First-principles data

Calculations on monoclinic Rb<sub>6</sub>Ta<sub>5</sub>V<sub>5</sub>O<sub>28</sub> (rubidium tantalum vanadium oxide) in #6 with DFT-r2SCAN yield a shear elastic modulus of 51 GPa and a modulus of elasticity in tension of 128 GPa.
Calculations on hexagonal Ni<sub>4</sub>BiSb<sub>3</sub> (nickel bismuth antimonide) in #187 with DFT-r2SCAN yield a shear elastic modulus of 54 GPa and a modulus of elasticity in tension of 140 GPa.
Calculations on HgCd2F6 in P-6 with r²SCAN+rVV10 yield a shear elastic modulus of 35 GPa and a modulus of elasticity in tension of 96 GPa.
With r²SCAN+rVV10, we obtain for orthorhombic Li<sub>3</sub>AlP<sub>2</sub> (lithium aluminum phosphide) in #64 a shear elastic modulus of 46 GPa and a modulus of elasticity in tension of 106 GPa.
Calculations on trigonal GeSb<sub>4</sub>Te<sub>4</sub> in #164 with r²SCAN+D4 yield a shear elastic modulus of 23 GPa and a modulus of elasticity in tension of 57 GPa.
With DFT-r2SCAN, we obtain for Li4CaO in P4/nmm a shear elastic modulus of 17 GPa and a modulus of elasticity in tension of 42 GPa.
Calculations on orthorhombic ZrGe (zirconium germanide) in #63 with DFT-r2SCAN yield a shear elastic modulus of 72 GPa and a modulus of elasticity in tension of 182 GPa.
Calculations on tetragonal ZrGa<sub>2</sub>Al intermetallic in #123 with DFT-r2SCAN yield a shear elastic modulus of 42 GPa and a modulus of elasticity in tension of 112 GPa.